| formula | space group | theory | energy of mixing ΔE_mix (reference states: In2PSb and In2AsSb, both in space group P3m1) [meV per atom] |
|---|---|---|---|
| In8AsP3Sb4 | P3m1 | GGA-PBE | 0.083 |
| In4AsPSb2 | Pm | GGA-PBE | 0.028 |